Computed values

PBEsol, at the ground state's structure run on Lu₂Ca₂LiNaSi₂O₈F₄ (P2₁, No. 4) finished: predicted Ce³⁺ 5d level position below the host CBM = 0.80 eV